crystal  space group  case  functional  remark  result
AlRhF6  R-3  -  DFT (LDA)  doubtful  hole mass (harmonic mean over directions) 7.739 m_e
ZnGa2STeSe2  P1  -  DFT-PBEsol  -  hole mass (harmonic mean over directions) 0.273 m_e; shear modulus (Hill average) 24.99 GPa; Young's modulus (Hill average) 62.36 GPa; highest zone-centre vibration of the computed cell 321.5 cm⁻¹; energy of mixing from ZnGa2SSe3 and ZnGa2STe3 in the P1 structure 6.594 meV/atom; Poisson's ratio (Hill average) 0.248
LiLaNCl  R3m  -  DFT-r2SCAN  doubtful  hole mass (harmonic mean over directions) 1.241 m_e
Ba4Ge2SeS7  P1  -  DFT-r2SCAN  doubtful  hole mass (harmonic mean over directions) 0.599 m_e
CaSnSeO6  P312  -  v2-sregTM  -  hole mass (harmonic mean over directions) 3.905 m_e
MgCdC2N4  R-3m  1 + 1 superlattice  DFT (LDA)  -  hole mass (harmonic mean over directions) 1.122 m_e
K4Na2AsSb  P-6m2  -  DFT-r2SCAN  -  hole mass (harmonic mean over directions) 0.723 m_e
Cu2CoSiS4  Pc  -  DFT-r2SCAN  not the ground state; doubtful  hole mass (harmonic mean over directions) 0.767 m_e